- ThOsH$_6$ in R$\bar{3}$m, rhombohedral, 4 GPa: PBEsol0 volume 8.1 A^3/atom
- hcp lutecium, (11$\bar{2}$0) in-plane biaxial strain of +3%: MS2 near-Fermi-level density of states (DOS, window half-width ≈ 0.2 eV) 1.729 states/eV per atom, mean Fermi velocity ⟨v$_F$⟩ 2.845 10⁵ m/s, strain energy per atom 20.33 meV per atom, mean biaxial stress (tension positive) 4.050 GPa
- Sc$_4$C$_3$ in I$\bar{4}$3d, cubic: PBEsol lowest Γ-point phonon frequency excluding acoustic modes (imaginary reported as negative) 154.4 1/cm
- In$_3$Ga$_2$P$_3$Sb$_2$ in R3m, rhombohedral, [1$\bar{1}$00] axis strained uniaxially by +1%: r2SCAN lowest Γ-point phonon frequency excluding acoustic modes (imaginary reported as negative) 27.06 1/cm
- CaAlTaO5 in C2/c: r2SCAN mean bond length at the Al site for 4-fold coordination 1.757 Å
- Mg$_2$NbN$_3$ in C2/c, monoclinic: PBEsol frequency of the highest optical mode at Γ in the computed cell 779.8 1/cm
- MoSSe in Cm, monoclinic, (100) in-plane biaxial strain of +1.5%: r²SCAN+D3(BJ) lowest Γ-point phonon frequency excluding acoustic modes (imaginary reported as negative) 120.5 1/cm
- Zr$_2$AgAuZn$_2$ in Amm2, orthorhombic: OFR2 near-Fermi-level density of states (DOS, window half-width ≈ 0.4 eV) 0.595 states/eV per atom
- InAl$_2$GaBAs$_5$ in Cm, monoclinic: r2SCAN electron effective mass m* 0.34 m_e
- Sn$_2$TiSiO$_6$ in R3, rhombohedral: LAK (remark: doubtful: it includes the strain energy of another functional's geometry) E$_{form}$ -2.46 eV/atom
- Nb$_3$ZnPt$_4$ in I4/mmm, tetragonal: PET-OMat-S (machine-learned potential) E$_{form}$ -0.49 eV/atom
- In2Ga2PNAs2 in Pm: PET-OMat-S (machine-learned potential) volume 22.2 A^3/atom
- AgRhS$_2$ in P$\bar{3}$m1, trigonal, at the lattice parameters of NaRhS$_2$: PBEsol lowest Γ-point phonon frequency excluding acoustic modes (imaginary reported as negative) -33.60 1/cm
- MgZn$_2$SSe$_2$ in P3m1, trigonal: r2SCAN volume 18.5 A^3/atom
- L21 YCu$_2$In: PBEsol lowest Γ-point phonon frequency excluding acoustic modes (imaginary reported as negative) 107.7 1/cm
- TiVW in I4mm, tetragonal: SevenNet-l3i5 (machine-learned potential) E$_{form}$ -0.13 eV/atom